{"formula": "an isolated pair of neutral Cu and Bi atoms", "case": "lowest electronic state found, classical scattering by the repulsive part of the potential, Bi striking Cu at rest, by laboratory energy", "xc": "scalar-relativistic r2SCAN", "remark": "not checked against measurements", "−(1/N)(dE/dx)_n at E = 429 eV [eV Å²]": 727, "−(1/N)(dE/dx)_n at E = 1287 eV [eV Å²]": 1420, "−(1/N)(dE/dx)_n at E = 4289 eV [eV Å²]": 2680, "−(1/N)(dE/dx)_n at E = 12866 eV [eV Å²]": 4450}
{"formula": "Ru", "sg": "P63/mmc", "case": "tin as a solute on the (0001) face, (01-19) vicinal slab, no reconstruction, alternating A/B steps, avg. terrace width 10.5 Å, step type: B (close-packed, triangular microfacet), coverage: 1 Sn per 8.1 Å of step, adatom site: terrace hcp", "xc": "GGA-PBEsol", "height relative to the unrelaxed terrace [angstrom]": 2.10, "minimum Sn-Ru distance [angstrom]": 2.68}
{"formula": "TiN(100)-supported Ru_5 cluster (bare support)", "case": "not reacted with the substrate", "xc": "r2SCAN+rVV10", "remark": "this method missed its lab check", "energy of the heaped or upright form less the flat-lying form [eV]": -0.86}
{"formula": "N vacancy in a stack of amorphous SiO2 sandwiched between TaN(001) electrodes, with an excess of 4.0 O per nm²", "case": "electrode side of interface 1, 4.4 Å from the interface, 6 Ta neighbours, 8.0×10¹³ /cm²", "xc": "r²SCAN", "remark": "one site in one model; not checked against measurements", "ΔEf at the gate-electrode Fermi level, N2 molecules as reference [eV]": 0.31}
{"formula": "amorphous oxide with a metal composition of In:Ga:Zn = 4:1:1", "case": "O atom (bonded to 4 In; 2.71 Å from the defect) at an O vacancy (charge +2; the missing O was bonded to 3 In and 1 Ga; nearest metals In at 2.2 Å, In at 2.3 Å, In at 2.4 Å, Ga at 2.4 Å and In at 3.1 Å)", "xc": "HSE06 on r2SCAN geometries", "remark": "such values missed their lab check; a learned potential made the glass", "¹⁷O QCC (C_Q) [MHz]": 3.63}
{"formula": "aqueous half-reaction [MnCl(H2O)5]²⁺ + e⁻ ⇌ [MnCl(H2O)5]⁺", "xc": "r2SCAN-D4/SMD//B3LYP-D4 with 12 explicit outer waters", "remark": "the method's mean absolute error on like measurements is 0.30 V", "standard-state reduction potential referenced to SHE [V]": 0.91}
{"formula": "an adlayer of Cp on Al-terminated γ-TiAl(110)", "case": "1.83 nm² cell", "xc": "rev-vdW-DF2", "remark": "the surface itself rearranges", "work function at an adsorbate density of 4.9 nm⁻² [eV]": 4.47, "mean Bader partial charge summed over each adsorbate, at 4.9 adsorbates per square nanometer [e]": -1.01}
{"formula": "initially bare α-quartz SiO2(0001), closed by siloxane bridges, after replacing 3.5 O per nm² by 2 Cl each", "case": "1.44 nm² cell", "xc": "r2SCAN+rVV10", "remark": "a rebuilt layer, which a real surface needn't reach", "mean Bader charge before the modification, lifted surface Si bonded to 1 Cl of the added atoms [e]": 3.35, "mean Bader charge after the modification, lifted surface Si bonded to 1 Cl of the added atoms [e]": 3.29, "d_avg of uncleaved silicon–oxygen back bonds before the surface is modified (surface Si subsequently raised and coordinated by 1 added Cl) [angstrom]": 1.607, "final mean length of the Si–O back bonds that survive modification, for surface Si lifted and bonded to 1 added Cl [angstrom]": 1.614}
{"formula": "4H-SiC", "sg": "P63mc", "case": "Mg on Si's site, 4H polytype, charge 0, spin 1, on the quasi-cubic site of Si, about Cs symmetry, nucleus: Si with 4 C at 1.85 to 1.89 Å, 1.85 Å from the atom with the most spin, mean of 2 alike", "xc": "PBEsol on HSE06 geometries", "remark": "the isotropic part lacks core polarization", "isotropic ²⁹Si hyperfine parameter A_iso [MHz]": 8.28, "anisotropic ²⁹Si hyperfine constant b (A∥ = a + 2b) [MHz]": -0.34}
{"formula": "N on O's site in amorphous Ga-Zn oxide (Ga:Zn = 1:5)", "case": "at an O site originally bonded to Zn at 1.89 Å, Zn at 1.94 Å, Zn at 1.96 Å, Zn at 2.19 Å", "xc": "r²SCAN", "remark": "a learned potential made the glass; not checked against measurements, and a related check on crystals missed; one site in one model", "reaction energy for filling the oxygen vacancy with ½N2 (charge state 0 → -1, Fermi level at the CBM, negative if favorable) [eV]": 0.78, "reaction energy for filling the oxygen vacancy with ½N2 (charge state +2 → -1, Fermi level at the CBM, negative if favorable) [eV]": 0.44}
{"formula": "reaction Rh(C2H4)2Cp(g) + 49/2 O3(g) → Rh(s) + 9 CO2(g) + 49/2 O2(g) + 13/2 H2O(g)", "xc": "RPBE//rev-vdW-DF2", "remark": "this method missed its lab check, putting depositions too far uphill", "reaction energy (electronic) [eV]": -87.29, "reaction free energy ΔG(T = 200 °C, pi = 1 bar for each gas) [eV]": -96.75, "reaction free energy ΔG(T = 300 °C, pi = 1 bar for each gas) [eV]": -98.82, "reaction free energy ΔG(T = 400 °C, pi = 1 bar for each gas) [eV]": -100.84}
{"formula": "Cu (111), bare", "case": "reaction HfCp2Me2 → C12H15Hf* + H* (by C-H scission; HfCp2Me2 = bis(cyclopentadienyl)dimethylhafnium), 0.88 nm² periodic slab model", "xc": "rev-vdW-DF2//r2SCAN+rVV10", "remark": "not checked against measurements", "reaction energy from the separated reactants to the adsorbed products, with the surface annealed [eV]": -0.26}
{"formula": "underdense amorphous InGaZnO4 of density 5.24 g/cm³", "case": "In atom (bonded to 5 O at 2.07 to 2.26 Å), sample 5, generated by quenching, no defect introduced", "xc": "LAK on r2SCAN geometries", "remark": "such values missed their lab check, which had only other elements; a learned potential made the glass", "¹¹⁵In NQCC (C_Q) [MHz]": 205}
{"formula": "bare C54-TiSi2(001)", "case": "bis(acetylacetonato)dicarbonylruthenium adsorbed, 1.57 nm² cell", "xc": "transition-state theory on r2SCAN+rVV10", "remark": "not checked against measurements; a lower, reacted state exists; includes a rearrangement of the surface; the adsorbed molecule has a nearly broken bond; the slab has a lower form", "activation energy for molecular desorption from the Arrhenius equation at 250 °C [eV]": 4.55, "log10 of the frequency factor for molecular desorption in s⁻¹ at 250 °C": 22.3, "base-10 logarithm of the rate constant for desorption of the intact molecule in s⁻¹ at 150 °C": -31.9, "base-10 logarithm of the rate constant for desorption of the intact molecule in s⁻¹ at 250 °C": -21.5, "base-10 logarithm of the rate constant for desorption of the intact molecule in s⁻¹ at 350 °C": -14.5, "base-10 logarithm of the rate constant for desorption of the intact molecule in s⁻¹ at 450 °C": -9.5}
{"formula": "hydroxylated monoclinic ZrO2(-111), with 4.5 bridging OH per nm², carrying the product of O-H* + MoO2Cl2 → O-MoO2Cl* + HCl", "case": "reaction MoO2Cl* + H2 → MoHOCl(OH)*, 1.33 nm² supercell, gas pressure 10 Pa", "xc": "transition-state theory on HSE06-D3(BJ)//r2SCAN+rVV10", "remark": "not checked against measurements; the precursor's own reaction is doubtful; the product can fall back, so it assumes a further step that takes 1 s; with estimated vibrations", "log10 of the site-normalized net reaction rate in s⁻¹ at 150 °C, with competing channels neglected": -16.1, "log10 of the site-normalized net reaction rate in s⁻¹ at 250 °C, with competing channels neglected": -14.9, "log10 of the site-normalized net reaction rate in s⁻¹ at 350 °C, with competing channels neglected": -14.4, "log10 of the site-normalized net reaction rate in s⁻¹ at 450 °C, with competing channels neglected": -14.0}
{"formula": "gaseous Co(acac)3", "case": "name: tris(acetylacetonato)cobalt", "xc": "ωB97M-V//ωB97X-D3(BJ)", "Co 3d component of the MO hosting the attached electron after geometry relaxation of the anion [%]": 86, "O 2p component of the MO hosting the attached electron after geometry relaxation of the anion [%]": 10, "rms radius of the added electron's orbital at the anion equilibrium geometry [angstrom]": 1.2}